Relaxed structures from a DFT study of these cases:
- an O vacancy with 2 N in place of 2 O beside it near the interface of monoclinic HfO2(001) on amorphous SiO2
- an O vacancy near the interface of monoclinic HfO2(001) on amorphous SiO2

They can include metastable forms and reference structures, such as a clean host or a free molecule. Learned potentials proposed many of the starting structures, and made any amorphous part.

A periodic cell (Hf50N2O175Si39, charge +6), relaxed in HSE06:
266
Lattice="11.4649 0 0 0.1224 11.5557 0 0 0 26.6217" pbc="T T T"
O 0.541 4.011 0.012
O 10.505 1.769 0.096
O 2.906 8.56 0.051
O 7.971 8.775 0.061
O 3.461 11.262 0.063
O 1.181 6.692 0.153
O 6.226 4.053 0.315
O 2.835 2.231 0.49
O 9.672 5.244 0.474
O 0.632 9.269 0.455
O 7.474 0.208 0.645
Hf 5.719 11.326 0.597
O 5.486 6.95 0.749
Hf 3.573 6.713 0.897
Hf 10.047 8.95 0.897
Hf 0.825 2.18 1.152
Hf 7.836 4.413 1.22
Hf 4.767 3.102 1.31
Hf 9.17 0.708 1.37
Hf 0.168 5.529 1.488
Hf 2.448 10.038 1.476
Hf 6.878 7.93 1.598
O 1.241 0.254 1.764
O 3.7 4.825 1.754
O 8.379 2.618 1.857
O 5.92 9.669 1.884
O 10.69 7.297 1.987
O 5.545 1.421 2.392
O 7.811 6.117 2.431
O 10.194 10.636 2.419
O 0.963 3.735 2.499
O 3.352 8.325 2.551
O 10.889 1.693 2.721
O 1.753 6.226 2.746
O 8.671 8.624 2.69
O 6.4 3.97 2.849
O 3.915 10.915 2.753
O 3.565 2.757 3.188
O 10.35 5.032 3.174
O 1.289 9.662 3.224
O 8.208 0.479 3.315
O 5.964 7.521 3.474
Hf 7.218 2.213 3.641
Hf 2.697 4.544 3.576
Hf 9.553 6.898 3.619
Hf 0.397 11.479 3.576
Hf 4.916 9.286 3.669
Hf 4.061 0.986 3.966
Hf 1.843 7.872 4.031
Hf 10.913 3.294 4.067
Hf 6.391 5.636 4.1
Hf 8.756 10.221 4.056
O 2.02 0.695 4.411
O 4.395 5.301 4.466
O 11.3 7.486 4.541
O 6.751 9.976 4.475
O 8.933 2.918 4.573
O 5.951 1.223 5.095
O 1.355 3.55 5.068
O 8.274 5.843 5.098
O 3.717 8.152 5.141
O 10.622 10.467 5.079
O 11.211 1.377 5.322
O 2.128 6.001 5.349
O 9.013 8.309 5.324
O 4.455 10.634 5.33
O 6.69 3.691 5.458
O 3.692 2.018 5.883
O 10.565 4.363 5.899
O 1.455 8.956 5.863
O 6.021 6.539 6.023
O 8.396 11.223 6.055
Hf 1.692 1.684 6.159
Hf 10.945 8.597 6.214
Hf 6.384 10.904 6.234
Hf 8.583 3.983 6.302
Hf 4.014 6.293 6.252
Hf 0.851 5.012 6.644
Hf 10.035 0.377 6.703
Hf 5.411 2.656 6.693
Hf 7.761 7.284 6.672
Hf 3.204 9.579 6.65
O 4.498 4.467 7.135
O 6.755 9.035 7.084
O 2.285 11.406 7.073
O 11.427 6.814 7.194
O 9.15 2.208 7.316
O 1.746 3.339 7.682
O 8.62 5.636 7.739
O 10.997 10.22 7.708
O 6.417 0.993 7.785
O 4.089 7.902 7.775
O 0.231 1.252 7.882
O 9.43 8.155 7.936
O 4.908 10.503 7.937
O 2.529 5.869 7.969
O 7.147 3.551 8.139
O 2.078 9.212 8.445
O 11.147 4.617 8.521
O 4.356 2.315 8.565
O 6.709 6.983 8.695
O 9.144 0.094 8.845
Hf 1.26 11.037 8.767
Hf 3.455 4.167 8.851
Hf 10.296 6.453 8.864
Hf 5.738 8.749 8.854
Hf 8.007 1.811 8.965
Hf 0.337 2.87 9.189
Hf 4.94 0.515 9.287
Hf 2.57 7.449 9.317
Hf 9.481 9.661 9.292
Hf 7.166 5.187 9.4
O 7.487 9.561 9.633
O 2.952 0.072 9.751
O 5.187 4.805 9.868
O 0.547 7.069 9.89
O 2.133 3.156 10.22
O 0.719 1.012 10.313
O 9.746 2.125 10.331
O 9.073 5.37 10.304
O 6.793 0.799 10.442
O 11.292 10.15 10.378
O 2.915 5.541 10.538
O 4.375 7.741 10.477
O 9.719 7.964 10.629
O 5.213 10.184 10.572
O 7.491 3.277 10.843
O 2.032 8.902 10.938
O 4.539 1.585 11.138
O 11.379 3.909 11.111
Hf 10.44 0.372 11.187
Hf 2.574 1.415 11.224
Hf 9.401 3.865 11.492
Hf 4.789 5.84 11.54
O 6.789 6.064 11.485
Hf 0.115 8.185 11.509
Hf 7.139 10.329 11.498
O 9.068 10.711 11.478
Hf 3.663 9.473 11.707
Hf 6.308 2.087 12.034
Hf 1.611 4.666 11.975
O 1.46 6.847 12.323
O 7.221 8.651 12.398
Hf 8.29 7.044 12.511
O 2.682 11.269 12.465
O 5.177 3.898 12.588
O 0.036 0.494 12.845
O 2.676 2.984 12.755
O 6.117 11.407 12.954
O 9.292 4.93 13.142
O 10.425 7.134 13.077
O 3.364 5.635 13.195
O 3.678 8.184 13.183
O 7.98 1.743 13.36
O 0.434 4.858 13.53
Si 2.565 7.04 13.52
Si 1.373 11.233 13.483
Si 4.049 3.27 13.618
O 1.061 9.618 13.578
O 4.894 1.829 13.814
Si 10.576 5.669 13.927
Si 5.333 0.335 14.334
O 7.903 6.912 14.396
Si 8.243 1.115 14.84
O 1.684 7.436 14.834
O 1.726 0.318 14.869
O 4.314 11.008 14.974
O 9.379 11.434 14.984
O 3.716 3.701 15.082
Si 1.128 8.936 15.146
N 10.855 2.47 15.243
O 6.592 0.601 15.384
O 10.426 5.609 15.499
O 8.543 9.119 15.633
O 11.115 9.309 15.611
Si 7.926 7.628 15.854
Si 2.923 11.128 15.864
N 0.168 2.712 15.964
O 2.276 9.66 16.02
Si 9.737 10.117 15.976
O 8.188 2.119 16.126
O 6.453 7.792 16.434
O 5.632 2.836 16.645
Si 4.242 3.72 16.622
Si 6.748 1.728 16.798
O 4.507 5.264 16.887
O 8.778 6.837 16.966
O 3.132 0.408 17.146
Si 10.135 5.978 17.068
O 3.128 3.003 17.513
O 9.873 10.628 17.466
O 11.368 6.893 17.564
O 4.296 7.851 17.699
Si 5.835 8.359 17.82
O 6.153 9.945 17.848
O 2.343 6.113 18.01
Si 3.922 6.297 18.011
O 6.74 0.862 18.099
O 9.993 4.726 18.083
Si 2.815 1.588 18.248
O 1.288 1.425 18.664
Si 0.995 6.59 18.74
Si 6.758 10.986 18.942
Si 9.83 10.687 19.107
O 6.441 7.746 19.188
O 3.867 1.434 19.421
O 4.663 5.827 19.352
O 10.422 0.496 19.547
O 8.245 10.648 19.457
Si 10.617 4.471 19.601
O 1.282 7.926 19.556
O 0.452 5.42 19.691
O 11.038 2.955 19.842
O 10.629 9.461 19.78
Si 0.19 1.488 19.872
Si 5.947 6.489 20.088
O 5.682 11.101 20.117
O 7.169 5.459 20.229
Si 0.596 9.059 20.455
O 1.63 10.307 20.457
Si 4.604 0.731 20.678
O 9.608 4.869 20.772
O 0.941 1.117 21.267
O 5.639 1.791 21.282
Si 8.159 4.984 21.425
O 3.434 0.174 21.648
O 5.401 6.875 21.56
Si 1.974 11.366 21.646
O 7.639 3.533 21.977
O 5.149 4.226 21.984
O 0.414 8.554 21.983
Si 6.138 2.974 22.242
Si 4.982 5.714 22.606
O 8.185 6.118 22.598
O 3.491 5.802 23.148
O 1.527 10.667 23.055
Si 0.655 9.313 23.388
O 6.01 2.341 23.744
O 5.953 5.816 23.897
Si 7.373 6.544 23.937
O 10.688 9.678 24.018
O 7.155 8.118 24.2
O 10.152 0.616 24.314
O 1.745 4.474 24.34
O 11.171 2.923 24.392
O 3.532 1.343 24.548
Si 3.224 5.04 24.547
O 1.341 8.378 24.527
O 8.232 10.423 24.511
O 10.773 5.464 24.713
Si 4.828 2.322 24.815
Si 9.769 10.717 24.799
O 4.197 3.792 24.931
Si 0.337 4.272 25.007
Si 11.086 1.553 25.18
O 8.179 5.969 25.233
Si 7.281 9.34 25.241
O 1.138 1.071 25.692
O 3.428 6.053 25.738
Si 9.71 6.147 25.703
O 5.937 10.084 25.714
Si 2.784 1.035 25.939
O 10.171 7.645 26.001
Si 1.404 8.165 26.115
O 5.255 1.73 26.305
O 9.954 10.726 26.433

A periodic cell (Hf50N2O175Si39, charge +5, net moment 1 μB), relaxed in HSE06:
266
Lattice="11.4649 0 0 0.1224 11.5557 0 0 0 26.6217" pbc="T T T"
O 0.552 4.031 0.045
O 10.536 1.781 0.12
O 2.936 8.579 0.071
O 8 8.784 0.077
O 3.491 11.283 0.08
O 1.212 6.712 0.184
O 6.272 4.077 0.342
O 2.868 2.257 0.51
O 9.692 5.276 0.481
O 0.664 9.291 0.48
Hf 5.755 11.347 0.625
O 7.51 0.225 0.67
O 5.516 6.982 0.769
Hf 3.605 6.739 0.934
Hf 10.078 8.973 0.921
Hf 0.857 2.208 1.177
Hf 4.807 3.126 1.331
Hf 7.876 4.441 1.256
Hf 9.204 0.731 1.398
Hf 0.2 5.556 1.518
Hf 2.485 10.064 1.499
Hf 6.913 7.951 1.626
O 1.278 0.281 1.777
O 3.751 4.854 1.783
O 8.42 2.643 1.879
O 5.967 9.696 1.909
O 10.723 7.323 2.005
O 5.587 1.451 2.407
O 10.233 10.663 2.438
O 1.006 3.765 2.521
O 7.848 6.15 2.458
O 3.394 8.358 2.576
O 10.929 1.724 2.741
O 8.71 8.654 2.714
O 1.798 6.257 2.768
O 3.962 10.948 2.76
O 6.445 4.002 2.881
O 3.613 2.793 3.206
O 10.388 5.068 3.194
O 1.336 9.699 3.247
O 8.252 0.512 3.343
O 5.999 7.552 3.496
Hf 2.747 4.581 3.609
Hf 0.445 11.517 3.6
Hf 7.269 2.252 3.675
Hf 9.597 6.937 3.653
Hf 4.961 9.324 3.696
Hf 4.109 1.02 3.985
Hf 10.961 3.332 4.093
Hf 6.434 5.672 4.137
Hf 1.889 7.908 4.065
Hf 8.803 10.254 4.085
O 2.065 0.744 4.42
O 4.44 5.337 4.503
O 6.798 10.007 4.5
O 8.979 2.969 4.587
O 11.345 7.533 4.557
O 6 1.268 5.109
O 1.405 3.6 5.082
O 8.321 5.89 5.119
O 10.671 10.516 5.088
O 3.769 8.201 5.17
O 11.261 1.422 5.334
O 4.501 10.683 5.336
O 2.182 6.057 5.374
O 9.066 8.355 5.353
O 6.745 3.743 5.488
O 3.743 2.064 5.895
O 10.618 4.404 5.913
O 1.504 8.997 5.885
O 6.07 6.597 6.05
O 8.451 11.255 6.084
Hf 1.742 1.734 6.181
Hf 10.996 8.648 6.249
Hf 8.637 4.037 6.335
Hf 4.061 6.351 6.298
Hf 6.434 10.947 6.259
Hf 10.094 0.421 6.718
Hf 5.454 2.707 6.713
Hf 0.901 5.072 6.669
Hf 7.813 7.331 6.712
Hf 3.254 9.633 6.679
O 6.835 9.097 7.128
O 2.321 11.449 7.07
O 4.567 4.528 7.161
O 11.478 6.872 7.203
O 9.169 2.231 7.301
O 1.813 3.401 7.681
O 11.033 10.273 7.711
O 6.473 1.044 7.789
O 8.681 5.687 7.751
O 4.15 7.967 7.815
O 0.288 1.311 7.884
O 4.959 10.557 7.92
O 2.599 5.941 8.005
O 9.479 8.196 7.977
O 7.214 3.612 8.18
O 11.21 4.688 8.507
O 2.134 9.275 8.473
O 4.422 2.379 8.564
O 6.769 7.041 8.723
Hf 1.306 11.088 8.792
O 9.242 0.163 8.94
Hf 3.523 4.236 8.883
Hf 10.375 6.519 8.909
Hf 5.795 8.813 8.896
Hf 8.059 1.881 8.979
Hf 0.409 2.943 9.196
Hf 4.983 0.564 9.281
Hf 7.233 5.258 9.446
Hf 2.659 7.542 9.398
Hf 9.501 9.689 9.351
O 2.991 0.153 9.724
O 7.52 9.639 9.703
O 5.255 4.831 9.931
O 0.633 7.181 9.904
O 9.854 2.282 10.201
O 2.215 3.203 10.218
O 0.759 1.091 10.327
O 9.122 5.484 10.31
O 6.822 0.861 10.449
O 11.352 10.213 10.351
O 4.488 7.774 10.54
O 5.251 10.227 10.51
O 2.99 5.604 10.559
O 9.81 8.036 10.672
O 7.593 3.33 10.908
O 11.493 4.069 11.038
O 2.18 9.002 11.018
Hf 10.407 0.443 11.067
O 4.582 1.622 11.117
Hf 2.604 1.448 11.23
Hf 9.55 3.939 11.492
O 6.846 6.107 11.517
O 9.093 10.745 11.464
Hf 4.847 5.916 11.586
Hf 0.23 8.294 11.553
Hf 7.138 10.429 11.587
Hf 3.834 9.6 11.864
Hf 6.32 2.186 12.012
Hf 1.697 4.728 11.997
O 1.546 6.909 12.325
O 7.315 8.708 12.363
Hf 8.381 7.101 12.502
O 2.607 11.336 12.49
O 2.686 2.995 12.748
O 5.208 3.87 12.678
O 11.393 0.367 12.76
O 5.546 10.855 12.969
O 9.328 5.101 13.098
O 10.521 7.237 13.118
O 3.415 5.66 13.218
O 3.779 8.183 13.231
O 7.615 1.172 13.276
N 10.069 2.638 13.258
O 0.476 4.925 13.514
Si 2.638 7.072 13.54
Si 1.275 11.211 13.47
Si 4.061 3.153 13.637
O 1.038 9.574 13.581
O 4.816 1.664 13.72
Si 10.633 5.753 13.927
Si 5.039 0.111 14.322
N 9.921 2.144 14.285
O 7.929 6.978 14.382
Si 8.498 1.039 14.671
O 1.735 7.423 14.85
O 1.407 0.301 14.915
O 3.878 10.914 14.89
O 9.37 11.21 14.95
O 3.683 3.586 15.086
Si 1.029 8.86 15.145
O 6.085 0.281 15.514
O 10.465 5.593 15.494
O 10.96 9.05 15.521
O 7.941 1.849 15.933
Si 7.859 7.536 15.901
O 8.419 9.055 15.905
Si 2.626 11.121 15.903
Si 9.705 9.975 16.017
O 1.981 9.665 16.158
O 6.361 7.639 16.437
Si 6.52 1.423 16.634
Si 4.207 3.616 16.63
O 5.545 2.692 16.654
O 4.462 5.167 16.895
O 8.687 6.644 16.957
O 2.961 0.397 17.147
Si 10.098 5.882 17.066
O 3.051 2.979 17.538
O 10.021 10.557 17.459
O 11.269 6.842 17.633
O 4.205 7.759 17.686
Si 5.745 8.262 17.802
O 6.054 9.84 17.856
O 6.709 0.746 18.05
O 2.261 6.036 17.977
Si 3.845 6.202 17.996
O 10.004 4.599 18.054
Si 2.736 1.568 18.268
O 1.215 1.45 18.718
Si 0.94 6.508 18.758
Si 6.729 10.898 18.893
Si 9.832 10.603 19.091
O 6.359 7.657 19.169
O 3.83 1.359 19.397
O 4.558 5.758 19.367
O 8.233 10.52 19.356
O 10.381 0.415 19.593
Si 10.573 4.393 19.598
O 1.254 7.823 19.604
O 0.433 5.308 19.694
O 10.617 9.386 19.806
Si 0.123 1.433 19.925
O 10.924 2.881 19.955
Si 5.857 6.417 20.076
O 5.706 11.067 20.12
O 7.077 5.388 20.223
Si 0.583 8.986 20.476
O 1.622 10.233 20.464
Si 4.599 0.684 20.652
O 9.547 4.889 20.718
O 0.913 1.042 21.295
O 5.593 1.78 21.274
Si 8.11 4.964 21.398
O 3.433 0.121 21.628
O 5.349 6.841 21.553
Si 1.976 11.305 21.641
O 7.622 3.509 21.972
O 5.132 4.207 22.036
O 0.407 8.509 22.017
Si 6.122 2.946 22.239
Si 4.974 5.705 22.634
O 8.15 6.116 22.558
O 1.557 10.619 23.063
O 3.491 5.8 23.198
Si 0.668 9.285 23.408
O 6.025 2.308 23.742
O 5.96 5.847 23.911
Si 7.389 6.561 23.922
O 10.708 9.68 24.039
O 7.183 8.136 24.205
O 10.189 0.623 24.333
O 11.169 2.945 24.425
O 1.786 4.431 24.396
O 8.26 10.438 24.532
O 3.556 1.359 24.57
Si 3.253 5.032 24.597
O 1.357 8.365 24.555
O 10.829 5.498 24.734
Si 4.862 2.322 24.833
Si 9.799 10.727 24.819
O 4.255 3.802 24.963
Si 0.36 4.282 25.039
Si 11.11 1.568 25.204
O 8.23 5.988 25.195
Si 7.308 9.351 25.259
O 1.167 1.099 25.709
Si 9.743 6.175 25.708
O 5.97 10.1 25.74
O 3.45 6.046 25.786
Si 2.81 1.058 25.962
O 10.203 7.671 26.018
Si 1.432 8.181 26.145
O 5.294 1.743 26.324
O 9.984 10.742 26.452

A periodic cell (Hf50N2O175Si39, charge +4), relaxed in HSE06:
266
Lattice="11.4649 0 0 0.1224 11.5557 0 0 0 26.6217" pbc="T T T"
O 10.522 1.81 0.125
O 0.542 4.056 0.054
O 2.917 8.61 0.07
O 7.981 8.817 0.094
O 3.478 11.311 0.093
O 1.203 6.729 0.196
O 6.237 4.114 0.354
O 2.843 2.285 0.517
O 9.663 5.294 0.497
O 0.641 9.303 0.485
O 7.492 0.258 0.639
Hf 5.735 11.383 0.642
O 5.506 7.012 0.746
Hf 3.599 6.766 0.927
Hf 10.056 8.991 0.941
Hf 0.833 2.222 1.199
Hf 7.844 4.461 1.273
Hf 9.177 0.753 1.398
Hf 4.777 3.156 1.353
Hf 0.177 5.575 1.541
Hf 2.457 10.081 1.515
Hf 6.885 7.974 1.645
O 1.252 0.298 1.788
O 3.712 4.889 1.789
O 8.389 2.661 1.875
O 5.932 9.719 1.909
O 10.696 7.34 2.018
O 5.541 1.456 2.388
O 10.199 10.677 2.431
O 0.973 3.775 2.535
O 7.812 6.162 2.475
O 3.353 8.36 2.571
O 8.68 8.656 2.725
O 10.895 1.734 2.753
O 1.744 6.261 2.805
O 3.919 10.954 2.781
O 6.404 4.008 2.892
O 3.586 2.819 3.215
O 10.355 5.081 3.201
O 8.198 0.519 3.304
O 1.305 9.714 3.259
O 5.943 7.554 3.485
Hf 2.707 4.599 3.641
Hf 0.413 11.534 3.625
Hf 7.237 2.262 3.687
Hf 9.565 6.947 3.68
Hf 4.917 9.333 3.709
Hf 4.06 1.039 3.999
Hf 10.927 3.343 4.117
Hf 1.846 7.919 4.087
Hf 8.761 10.274 4.084
Hf 6.398 5.686 4.159
O 2.024 0.766 4.43
O 4.406 5.343 4.52
O 6.75 9.991 4.496
O 8.939 2.985 4.585
O 11.309 7.53 4.58
O 5.945 1.289 5.082
O 1.37 3.617 5.097
O 8.285 5.908 5.135
O 10.63 10.524 5.078
O 3.727 8.218 5.17
O 11.231 1.445 5.356
O 2.149 6.066 5.406
O 9.035 8.364 5.384
O 4.464 10.694 5.352
O 6.71 3.762 5.505
O 3.693 2.071 5.907
O 10.577 4.425 5.92
O 1.462 8.985 5.905
O 8.384 11.307 5.965
O 6.032 6.624 6.053
Hf 1.691 1.74 6.226
Hf 4.023 6.357 6.326
Hf 10.956 8.629 6.294
Hf 6.392 10.948 6.26
Hf 8.598 4.045 6.363
Hf 10.014 0.403 6.709
Hf 5.408 2.72 6.722
Hf 0.854 5.073 6.711
Hf 3.208 9.639 6.698
Hf 7.78 7.334 6.752
O 2.255 11.441 7.061
O 4.523 4.546 7.19
O 6.827 9.119 7.157
O 9.142 2.257 7.272
O 11.433 6.875 7.262
O 6.378 1.05 7.732
O 1.743 3.39 7.707
O 10.997 10.27 7.682
O 8.645 5.681 7.784
O 4.098 7.962 7.81
O 4.913 10.532 7.935
O 0.222 1.285 7.954
O 2.551 5.935 8.043
O 9.432 8.184 8.037
O 7.174 3.597 8.216
O 11.161 4.686 8.527
O 2.094 9.279 8.5
O 8.966 0.064 8.608
O 4.373 2.398 8.568
O 6.722 7.017 8.73
Hf 1.239 11.088 8.816
Hf 3.487 4.243 8.926
Hf 5.76 8.802 8.924
Hf 8.06 1.847 8.967
Hf 10.304 6.498 8.993
Hf 4.935 0.569 9.25
Hf 0.299 2.941 9.257
Hf 9.437 9.756 9.346
Hf 2.613 7.541 9.408
Hf 7.199 5.237 9.504
O 2.928 0.208 9.669
O 7.45 9.563 9.784
O 5.207 4.844 9.986
O 0.599 7.155 9.971
O 9.798 2.19 10.124
O 2.156 3.212 10.245
O 11.301 10.203 10.262
O 6.751 0.86 10.393
O 9.078 5.414 10.38
O 0.719 1.083 10.47
O 4.457 7.797 10.503
O 2.947 5.629 10.611
O 5.182 10.234 10.557
O 9.777 8.024 10.743
O 7.537 3.318 10.971
O 4.556 1.646 11.083
O 11.413 4.061 11.056
O 2.153 8.976 11.078
Hf 2.599 1.439 11.235
O 9.019 10.901 11.244
Hf 10.527 0.364 11.351
O 6.779 6.183 11.562
Hf 0.212 8.279 11.596
Hf 7.088 10.467 11.627
Hf 9.477 3.766 11.661
Hf 4.784 5.941 11.671
Hf 3.859 9.459 11.922
Hf 6.256 2.158 11.988
Hf 1.63 4.682 11.994
O 1.525 6.873 12.443
Hf 8.417 7.102 12.46
O 7.503 8.82 12.468
O 2.64 11.347 12.494
N 10.312 2.04 12.745
O 5.179 3.839 12.703
O 2.629 2.938 12.766
O 11.498 10.884 12.8
O 5.41 10.691 13.026
O 9.328 5.111 13.123
O 3.972 7.793 13.082
O 7.399 0.796 13.154
O 10.555 7.229 13.152
O 3.328 5.444 13.278
N 9.309 2.239 13.427
O 0.426 4.834 13.54
Si 1.44 10.936 13.534
Si 4.008 3.134 13.636
Si 2.673 6.915 13.607
O 4.764 1.613 13.684
O 1.741 9.347 13.79
Si 10.627 5.734 13.943
Si 4.977 0.072 14.32
Si 8.466 0.976 14.437
O 8.006 6.975 14.377
O 9.518 11.286 14.837
O 1.338 0.164 14.944
O 1.968 7.275 15.042
O 3.827 10.906 14.955
O 3.665 3.476 15.123
Si 1.314 8.755 15.305
O 11.21 9.128 15.385
O 6.012 0.266 15.521
O 10.505 5.601 15.524
O 7.934 1.819 15.691
O 8.64 9.09 15.783
Si 7.994 7.601 15.858
Si 9.915 10.028 15.879
Si 2.603 11.119 15.992
O 6.505 7.762 16.412
O 2.096 9.634 16.41
Si 6.575 1.434 16.532
O 5.653 2.745 16.612
Si 4.297 3.641 16.607
O 4.529 5.215 16.777
O 8.788 6.745 16.98
O 2.937 0.52 17.139
Si 10.164 5.923 17.087
O 10.203 10.59 17.345
O 3.203 3.079 17.631
O 11.382 6.847 17.633
O 4.319 7.781 17.636
Si 5.849 8.317 17.778
O 6.117 9.901 17.847
Si 3.954 6.223 17.928
O 6.841 0.798 17.962
O 2.371 6.057 17.995
O 10.034 4.66 18.106
Si 2.82 1.661 18.298
O 1.303 1.622 18.763
Si 1.039 6.503 18.77
Si 6.849 10.966 18.831
Si 9.968 10.633 18.974
O 6.44 7.705 19.156
O 8.366 10.561 19.229
O 4.705 5.744 19.268
O 3.922 1.347 19.392
O 10.508 0.437 19.513
Si 10.621 4.427 19.64
O 1.337 7.809 19.637
O 0.516 5.296 19.695
O 10.725 9.41 19.712
Si 0.194 1.486 19.937
O 10.924 2.903 20.013
Si 5.939 6.448 20.042
O 5.87 11.141 20.096
O 7.171 5.444 20.237
Si 0.654 9.005 20.454
O 1.707 10.24 20.451
Si 4.702 0.697 20.648
O 9.624 4.944 20.782
O 0.987 1.046 21.292
O 5.659 1.809 21.295
Si 8.171 5.019 21.437
O 5.351 6.857 21.495
O 3.525 0.108 21.607
Si 2.058 11.309 21.631
O 7.652 3.573 22.012
O 5.148 4.233 22
O 0.419 8.561 21.998
Si 6.152 2.993 22.256
Si 4.976 5.732 22.592
O 8.186 6.178 22.589
O 1.623 10.625 23.05
O 3.493 5.828 23.158
Si 0.69 9.32 23.4
O 6.018 2.366 23.76
O 5.96 5.875 23.869
Si 7.381 6.6 23.937
O 10.733 9.74 24.019
O 7.155 8.168 24.225
O 10.169 0.661 24.343
O 11.19 2.967 24.428
O 1.758 4.52 24.387
O 8.267 10.444 24.528
O 3.539 1.394 24.576
Si 3.24 5.089 24.575
O 1.343 8.383 24.556
O 10.787 5.508 24.747
Si 4.84 2.367 24.84
Si 9.801 10.753 24.822
O 4.222 3.844 24.937
Si 0.348 4.317 25.053
Si 11.104 1.595 25.215
O 8.197 6.015 25.218
Si 7.296 9.387 25.277
O 1.154 1.106 25.713
Si 9.715 6.195 25.729
O 5.959 10.146 25.738
O 3.45 6.11 25.755
Si 2.797 1.084 25.974
O 10.179 7.692 26.023
Si 1.415 8.198 26.151
O 5.266 1.788 26.328
O 9.98 10.758 26.45
